{"compound": "low-density amorphous InGaZnO4 (4.75 g/cm³)", "system": "O atom (neighbours Ga at 1.84 Å (which has 3 O), Zn at 1.84 Å (3 O), In at 2.07 Å (5 O); 2.57 Å from the defect) at an O vacancy holding one H (charge +1; as H on metal; the missing O was bonded to 1 Ga and 3 Zn; nearest metals Ga at 1.7 Å, Zn at 2.0 Å, Zn at 2.3 Å, Zn at 2.6 Å and Ga at 3.8 Å)", "method": "r2SCAN meta-GGA", "remark": "not checked against measurements; a learned potential made the glass; without the cell's charged background, about 0.2 eV higher per unit of positive charge; with the core hole its sign may differ", "initial-state ΔBE(O 1s) vs. the O mean in the defect-free film [eV]": 0.19, "initial-state chemical shift of the O 1s XPS binding energy from the same atom's defect-free value [eV]": 0.65}